At the optB88-vdW level, Zr3Ir6FeCo2 intermetallic (space group No. 12) (remark: not the ground state; doubtful: it includes the strain energy of another functional's geometry) shows an energy of mixing ΔE_mix (reference states: ZrIr2Co and ZrIr2Fe, both in space group P4/mmm) of -1.727 meV per atom.